At the LDA level, Pb2AlTaO6 in P4/mmm (remark: without LO-TO splitting) shows a highest-frequency Γ mode without LO–TO splitting of 759 cm-1.